NbTiC2 [R-3m, #166], (10-10) slab, 5.4-Å-thick slab; DFT-PBEsol; work function 4.06 eV